Computed values

Q: What does r2SCAN+rVV10//rev-vdW-DF2 give for CCHC(C)O(ads) → CCC(C)O(ads) + H(ads) on the Mo(321) surface (remark: the same calculation in rev-vdW-DF2 missed its lab check)?
A: The Ea from the adsorbed reactant is 0.91 eV.

Q: What does DFT (LDA) give for La,W-codoped polar orthorhombic Hf₀.₅Zr₀.₅O₂ (Pca2₁) with 12.5% La and 6.25% W on the cation sites (zero stress, one Hf₁₃Zr₁₃La₄W₂O₆₄ special quasirandom structure (SQS)) (remark: not checked against measurements)?
A: The tr(ε∞)/3 is 5.42.

Task: estimate the rev-vdW-DF2 result for the reaction Ir(EtCp)(chd)* + O* → Ir(cyclo[CH2CHCHCHCHCH])(EtCp)* + OH* on Ir(111) (chd: 1,3-cyclohexadiene) (remark: this method puts whole depositions too far uphill).
Answer: reaction energy with each species adsorbed separately -2.41 eV

Q: What does RPBE//rev-vdW-DF2 give for the reaction cyclo[C(CH2CH3)CH2CH2CHCH]* → EtCpH* + H* on Rh(111) (EtCpH: 1-ethylcyclopentadiene)?
A: The Ea from the adsorbed reactant is 0.43 eV.